Simulation summary

Formula; Case; Functional; Remark; ¹⁷O quadrupolar coupling constant C_Q [MHz]; Quadrupole asymmetry parameter η
amorphous InGaZnO4; "O atom (neighbours Ga at 1.93 Å (which has 5 O), Zn at 1.93 Å (5 O), Zn at 1.96 Å (3 O), In at 2.54 Å (6 O); 2.88 Å from the defect) at interstitial H (charge -1; as H on metal; nearest metals Zn at 1.6 Å, Zn at 1.7 Å, In at 3.2 Å, In at 3.2 Å and Ga at 3.3 Å)"; LAK on r2SCAN geometries; "such values missed their lab check; a learned potential made the glass; usually not the lowest form at this charge; the sign means little, as η is near 1"; 1.26; 0.97